Simulation summary

Within LDA, GaSe (space group I4/mmm) is found to have a DOS within ~0.2 eV of E$_F$ of 0.235 states/eV per atom and a mean Fermi velocity ⟨v$_F$⟩ of 4.826 10⁵ m/s. Within PBEsol, ZnFe$_8$ (space group I4/mmm, #139) is found to have a DOS within ~0.2 eV of E$_F$ of 0.999 states/eV per atom, a spin polarization near the Fermi level of 2.81 % and a largest local magnetic moment (spin contribution) of 2.206 Bohr magnetons. Within PBEsol, WNb (space group Amm2, #38) (-1.6% uniaxial deformation along [001]) is found to have a DOS within ~0.2 eV of E$_F$ of 0.614 states/eV per atom, a strain energy of 3.168 meV atom⁻¹ and a uniaxial stress (+ tensile, − compressive) of -3.678 GPa. A 2D sheet of NbS$_2$ (uniaxially strained in-plane by +1%, normal to a shortest lattice vector) was studied in GFN1-xTB (tight binding), where its DOS within ~0.2 eV of E$_F$ equals 1.189 states/eV per atom, its strain energy equals 0.511 meV atom⁻¹ and its uniaxial stress as force per unit width (positive for tension) equals 0.395 N/m. Within PBEsol, AgPt$_6$Zr (space group P4/mmm, #123) is found to have a DOS within ~0.2 eV of E$_F$ of 0.843 states/eV per atom, a Hill shear modulus of 86.97 GPa, an E$_{VRH}$ of 233.1 GPa, a C$_{11}$ of 325.6 GPa, a C$_{12}$ of 202.1 GPa and a C$_{13}$ of 200.5 GPa. Within rVV10+SOC, PuNTe (space group P4/nmm, #129) is found to have a DOS within ~0.2 eV of E$_F$ of 1.629 states/eV per atom, a largest local magnetic moment (spin contribution) of 3.692 Bohr magnetons and a largest magnitude of the atomic orbital moment μ$_L$ of 1.619 Bohr magnetons. NbHfBa$_2$O$_6$ (space group Fm$\bar{3}$m, #225) was studied in TASK, where its DOS within ~0.2 eV of E$_F$ equals 0.246 states/eV per atom. ordered NiSn$_{0.25}$Si$_{0.75}$ (space group Cmm2, #35) was studied in OFR2, where its DOS within ~0.2 eV of E$_F$ equals 0.290 states/eV per atom. PtRu$_2$Ti$_3$ (space group P4/mmm, #123) was studied in OFR2, where its DOS within ~0.2 eV of E$_F$ equals 0.912 states/eV per atom. Within BEEF-vdW, La2Ir5PtCd (space group Cm) (at 20 GPa) is found to have a DOS within ~0.2 eV of E$_F$ of 0.894 states/eV per atom. Al$_4$NiYGe$_2$ (space group R$\bar{3}$m, #166) was studied in r²SCAN+rVV10, where its DOS within ~0.2 eV of E$_F$ equals 0.167 states/eV per atom. Within r2SCAN, Bi$_3$Ga$_3$Au$_4$ (space group P3m1, #156) ((0001) in-plane biaxial strain of +1%) is found to have a DOS within ~0.2 eV of E$_F$ of 0.379 states/eV per atom, a strain energy of 1.419 meV atom⁻¹ and a mean in-plane stress σ$_∥$ (positive = tensile) of 0.894 GPa. Within PBEsol, Sc$_2$KCl$_6$ (space group P$\bar{3}$1m, #162) is found to have a DOS within ~0.2 eV of E$_F$ of 0.932 states/eV per atom. GaCr$_3$ (space group Pm$\bar{3}$n, #223) was studied in r2SCAN, where its DOS within ~0.2 eV of E$_F$ equals 0.671 states/eV per atom. Sn$_2$Co$_3$Cr$_2$ (space group R3m, #160) was studied in PBEsol, where its DOS within ~0.2 eV of E$_F$ equals 1.054 states/eV per atom, its spin polarization near the Fermi level equals 91.35 % and its largest local magnetic moment (spin contribution) equals 2.469 Bohr magnetons. SnIn$_2$N (space group P6$_3$/mmc, #194) was studied in optPBE-vdW, where its DOS within ~0.2 eV of E$_F$ equals 0.469 states/eV per atom.